When an arsenic-for-iron substitution (As_Fe) in alpha′-CoFe (1 in 16) is calculated with r²SCAN, the substitutional energy is 0.48 eV.

When the tetragonal Pd₇CuAs₂(100) surface (#139) (5.9 Å film) is calculated with HSEsol (remark: doubtful: it includes the strain energy of another functional's geometry), the surface energy σ is 1.27 J/m^2.

We ran HSE06 on the tetragonal Be₄CdTe₅(100) surface (#119) (6.1 Å film) and found that its mean NN distance is 2.444 angstrom, its film thickness (nucleus to nucleus) is 4.766 angstrom and its min. internuclear distance is 2.380 angstrom.

We ran r²SCAN+D3(BJ) on an isolated sheet of monoclinic ordered WSe₀.₅Te₁.₅ (#6) (4 layers) and found that its theoretical band gap is 0.00 eV.

We ran PBEsol on a neutral P vacancy in CdSnPAs (P1) (32-atom cell) and found that its theoretical ε(lowest unoccupied) − ε(highest occupied) is 0.000 eV.

When a bromine-for-selenium substitution (Br_Se) in rhombohedral Pd₃Se₂ (#146) (1 in 14) is calculated with PBEsol, the N(E) within ~0.4 eV of EF is 0.387 states/eV per atom.

When triclinic ordered AgGe₂As₁.₅P₁.₅ (#1) is calculated with r²SCAN, the enthalpy of mixing ΔH_mix from the Cc end members AgGe₂P₃ and AgGe₂As₃ is 17.14 meV atom⁻¹.

When a neutral magnesium vacancy defect (Vac_Mg) in monoclinic Mg₂Pd₅Au₅ (#12) (36-atom cell, from the pure elements) is calculated with HSE06 (remark: doubtful: it includes the strain energy of another functional's geometry), the defect formation enthalpy ΔHf is 2.99 eV.